Crystal, Symmetry, Functional, Calculated VBM–CBM gap [eV]
HfLa2O5, No. 62, HSE06, 5.29
CrLuOS2, No. 12, HSE06, 1.42
SnGaRb, No. 194, HSE06, 0.42
SrSn2Bi2, P21/m, HSE06, 0.00